Computed values

Formula	Space group	System	Method	Remark	Result
SnIn2ZnSr(100)	I4mm	film 7.1 angstroms in thickness	HSE12s	-	work function 3.80 eV
CuCsS	Cmcm	neutral sulfur-on-copper antisite, calculated in a cell of 36 atoms	DFT (PBEsol)	doubtful	net spin moment of the cell 0.125 μB; largest spin moment on one atom 0.017 μB
InNa4Br5	-	film with its surfaces parallel to the (100) planes, thickness ≈ 14 Å, indexed as {310} in the underlying cubic cell	DFT (PBEsol)	-	electron affinity 1.98 eV
Ba5As2	C2/c	strontium substitutional on barium (4-fold site), 5% Sr-doped	r2SCAN+D3(BJ)	-	density of states within about 0.4 eV of the Fermi level 0.830 states/eV per atom